DFT results

At the PBE level, Re2S3Se in P3m1 (using the W2S3Se cell parameters) shows a density of states within about 0.2 eV of the Fermi level of 0.784 states/eV per atom, a spin polarisation near the Fermi level of 15.06 % and a largest spin moment on one atom of 0.287 μB.
At the GW (G₀W₀@PBE) level, GaScN2 in P-4m2 shows a theoretical band gap of 2.65 eV.
According to PBE, AlB3N4 in P-43m (+3% uniaxial strain along [111]) has an energy relative to the unstrained cell of 11.86 meV/atom and a uniaxial stress, positive in tension of 17.56 GPa.
According to PBE, Al2PAs in R3m has a static permittivity of 11.0.